crystal  space group  case  theory  result
TiNb2Ru3  P4/mmm, no. 123  substitutional manganese impurity at the titanium site, site fraction 1/4  r²SCAN+rVV10  density of states within about 0.4 eV of the Fermi energy 0.832 states/eV per atom; spin polarisation in the vicinity of the Fermi level 14.85 %; net magnetic moment of the simulation cell (spin only) 6.073 Bohr magnetons; maximum atom-resolved spin moment 4.043 Bohr magnetons
YAuSi  P63/mmc  -  r²SCAN  density of states within about 0.4 eV of the Fermi energy 0.388 states/eV per atom
Ca2Pd2In  C2/c, no. 15  -  r²SCAN  density of states within about 0.4 eV of the Fermi energy 0.397 states/eV per atom; shear modulus (VRH average) 26.15 GPa; isotropic Young's modulus in the Voigt–Reuss–Hill (VRH) scheme 69.03 GPa; Poisson's ratio (Hill) 0.320; longitudinal sound velocity vl (polycrystalline) 4.089 km s⁻¹; transverse sound velocity vt of the polycrystalline aggregate 2.104 km s⁻¹
Pt2Pd8Sn  P-1  -  HSE06  density of states within about 0.4 eV of the Fermi energy 0.813 states/eV per atom
SrCuIn3  I4mm, no. 107  substitutional silver impurity at the copper site, site fraction 1/5  HSE06  density of states within about 0.4 eV of the Fermi energy 0.346 states/eV per atom
La2AgAl7  P-4m2  neutral Al interstitial, 30-atom cell  HSE06  density of states within about 0.4 eV of the Fermi energy 0.362 states/eV per atom
MgLaCuGa  F-43m  neutral Ga-on-Mg antisite, 32-atom cell  LDA  density of states within about 0.4 eV of the Fermi energy 0.425 states/eV per atom
AgCu2SbTe4  I-42m, no. 121  -  r²SCAN+SOC  density of states within about 0.4 eV of the Fermi energy 0.270 states/eV per atom